First-principles data

1. hydroxylated α-Al2O3(0001) slab bearing 15.3 bridging OH per square nanometer of surface, band of the Al-O stretch of OH bonded to two Al and Hf (mixed with the motion of the slab's own bonds; antisymmetric Al-O stretch of OH bonded to two Al; the lower in wavenumber of 2 such; one mode per cell) at the reacting site before the step O-H* + (O)2HfCl2* → (O)3HfCl* + HCl (earlier: HfCl4 binds at O-H and loses Cl as HCl, then the grafted group loses Cl as HCl to another O-H), 1.4 nm² cell: rev-vdW-DF2 (remark: not checked against measurements; less sure, as it couples to atoms that were held) IIR per cell (E ⊥ surface) 0.0 km/mol
2. β-Si3N4(0001) surface terminated with 6.0 NH2 and 6.0 NH per nm², band of the free N-H stretch of hydrogen-bonded NH2 bonded to Hf and Si (one mode per cell) at the reacting site after the step N-H* + HfBr4 → N-HfBr3* + HBr, 1.5 nm² cell: r²SCAN+rVV10 (remark: not checked against measurements; the product may have lower forms) IIR per cell (E ⊥ surface) 11 km/mol
3. H-saturated Si(100)-2×1 (two H per dimer, one on each Si), band of the Si-B stretch of BH bonded to B and Si (mixed with the motion of the slab's own bonds; one mode per cell) at the reacting site after the step Si-H* + B2H6 → Si-B2H5* + H2, 1.2 nm² cell: r²SCAN+rVV10 (remark: not checked against measurements; the product may have lower forms) IIR per cell (E ⊥ surface) 1.7 km/mol
4. α-cristobalite SiO2(101) surface with 4.9 single silanol groups per nm², band of the bend of OH bonded to Si and Zr (mixed with the bend of OH bonded to Si; Si-O stretch of OH bonded to Si; one mode per cell) at the reacting site before the step Zr-O-H* + HfCl4 → Zr-O-HfCl3* + HCl (earlier: ZrCl4 binds at O-H and loses Cl as HCl, then H2O replaces the grafted group's Cl with OH, releasing HCl (three times)), 1.6 nm² cell: r²SCAN+rVV10 (remark: not checked against measurements) IIR per cell (E ⊥ surface) 7.6 km/mol
5. pristine Mo(110) slab, band of the C-H stretch of CH2 bonded to two Mo and O (the lower in wavenumber of 2 such; one mode per cell) at the reacting site after the step OMe* → H2C=O* + H* (earlier: OMe is adsorbed alone), 1.1 nm² cell: r²SCAN+rVV10 (remark: not checked against measurements; the product may have lower forms) IIR per cell (E ⊥ surface) 0.1 km/mol
6. pristine Ir(111) slab, band of the bend of CH bonded to two C and Ru (mixed with the bend of CH bonded to two C and Ir; the 2nd highest in wavenumber of 6 such; one mode per cell) at the reacting site after the step RuCp2 → Ru(C5H5)* + C5H5*, 1.0 nm² cell: rev-vdW-DF2 (remark: not checked against measurements; the product may have lower forms) IIR per cell (E ⊥ surface) 0.0 km/mol
7. bare β-Ga2O3(010), band of the umbrella of CH3 bonded to N (mixed with the antisymmetric deformation of CH3 bonded to Si; 2 modes per cell) at the reacting site after the step SiMe3(NMe2) → SiMe3* + NMe2*, 1.4 nm² cell: r²SCAN+rVV10 (remark: not checked against measurements; the product may have lower forms) IIR per cell (E ⊥ surface) 0.2 km/mol
8. amorphous InGaZnO4 surface model (OH coverage = 6.9 nm⁻²), band of the Ga-O stretch of OH bonded to Ga (one mode per cell) at the reacting site after the step O-H* + O-AlCl2* → (O)2AlCl* + HCl (earlier: AlCl3 monomer binds at O-H and loses Cl as HCl), 1.2 nm² cell: PBEsol (remark: not checked against measurements; one small patch, and a learned potential made the glass; other bonds also changed, which the equation doesn't show; the product may have lower forms) IIR per cell (E ⊥ surface) 17 km/mol
9. bare Si0.25Ge0.75(001)-2×1, band of the umbrella of CH3 bonded to Si (one mode per cell) at the reacting site after the step SiH3CH3(g) → SiH2CH3* + H* (at the two atoms of one dimer (bare Si and bare Si)), 2.5 nm² cell: r²SCAN+rVV10 (remark: not checked against measurements; the product may have lower forms) IIR per cell (E ⊥ surface) 0.3 km/mol
10. hydroxylated bixbyite-type Y2O3(111) (3.1 bridging OH nm⁻²), band of the antisymmetric Mo-O stretch of O bonded to Mo and Y (2 modes per cell) at the reacting site after the step O-H* + MoO2Cl2 → O-MoO2Cl* + HCl, 1.9 nm² cell: PBEsol (remark: not checked against measurements; the product may have lower forms) IIR per cell (E ⊥ surface) 5.7 km/mol
11. AlN(10-10) slab with a single H adsorbed on every top-layer N and a single OH on every top-layer Al, band of the bend of OH bonded to Al and Hf (the lower in wavenumber of 2 such; one mode per cell) at the reacting site after the step O-H* + Hf(NMe2)4 → O-Hf(NMe2)3* + HNMe2, 0.9 nm² cell: rev-vdW-DF2 (remark: not checked against measurements; the product may have lower forms; less sure, as it couples to atoms that were held) IIR per cell (E ⊥ surface) 0.7 km/mol
12. pristine W(110) slab, band of the C-C stretch of CH bonded to two C and Ru (mixed with the bend of CH bonded to two C and Ru; the higher in wavenumber of 2 such; 2 modes per cell) at the reacting site after the step RuCp2 → Ru(C5H5)* + C5H5*, 1.1 nm² cell: rev-vdW-DF2 (remark: not checked against measurements; the product may have lower forms) IIR per cell (E ⊥ surface) 0.2 km/mol
13. H-passivated Ge(111) surface with one H bonded to each top-layer Ge, band of the antisymmetric C-H stretch of CH3 bonded to Si (6 modes per cell) at the reacting site after the step Ge-H* + SiMe3(NMe2) → Ge-SiMe3* + HNMe2, 1.2 nm² cell: PBEsol (remark: not checked against measurements; the product may have lower forms) IIR per cell (E ⊥ surface) 8.3 km/mol
14. hydroxylated monoclinic HfO2(001) (bridging OH density 7.6 nm⁻²), band of the antisymmetric Hf-O stretch of O bonded to three Hf (mixed with the symmetric Hf-O stretch of OH bonded to two Hf; the 3rd highest in wavenumber of 3 such; one mode per cell) at the reacting site after the step O-H* + HfCl4 → O-HfCl3* + HCl, 1.1 nm² cell: rev-vdW-DF2 (remark: not checked against measurements; the product may have lower forms; less sure, as it couples to atoms that were held) IIR per cell (E ⊥ surface) 0.7 km/mol
15. pristine Ru(0001) slab, band of the rock of CH3 bonded to Ru and Si (mixed with the rock of CH3 bonded to Si; the 3rd highest in wavenumber of 3 such; 3 modes per cell) at the reacting site after the step SiHMe3 → SiMe3* + H*, 1.0 nm² cell: PBEsol (remark: not checked against measurements; the product may have lower forms) IIR per cell (E ⊥ surface) 4.6 km/mol
16. pristine Al(111) slab, band of the C-O stretch of CO bonded to Ru (mixed with the C-O stretch of CO bonded to Al; the higher in wavenumber of 2 such; one mode per cell) at the reacting site after the step Ru(dmbd)(CO)3 → Ru(dmbd)(CO)2* + CO* (dmbd = 2,3-dimethylbutadiene), 1.1 nm² cell: rev-vdW-DF2 (remark: not checked against measurements; the product may have lower forms) IIR per cell (E ⊥ surface) 140 km/mol